{"compound": "solid AlBi(tBu)3(Et)3", "system": "molecular crystal, space group P21/c, 4 formula units per primitive cell", "method": "rev-vdW-DF2", "mean Al-C bond length [Å]": 2.038, "mean Bi-C bond length [Å]": 2.279, "mean Al-Bi bond length [Å]": 2.941, "smallest intermolecular C–H separation [Å]": 2.76, "shortest intermolecular H···H distance [Å]": 2.23, "shortest intermolecular C···C distance [Å]": 3.72}